Calculated properties

compound; theory; work of interfacial separation [J/m^2]; shortest distance across the interface [angstrom]; interfacial dipole energy [eV]
Fdd2 Ba3P4(110) on P63mc ZnS(10-10) [4H polytype]; r2SCAN+rVV10; 0.790; 2.30; -1.97